Simulation summary

An O atom (bonded to 2 In, 1 Ga and 1 Zn; 3.20 Å from the defect) at an O vacancy holding two H (charge +2; as one H on metal and a hydroxyl; the missing O was bonded to 1 In, 1 Ga and 2 Zn; nearest metals In at 1.8 Å, Zn at 2.0 Å, Zn at 2.2 Å, Ga at 2.4 Å and Zn at 3.6 Å) in amorphous In-Ga-Zn oxide (In:Ga:Zn = 2:1:1) was studied in LAK on r2SCAN geometries (remark: such values missed their lab check; a learned potential made the glass; the sign means little, as η is near 1), where its quadrupole coupling C_Q of ¹⁷O equals -1.17 MHz.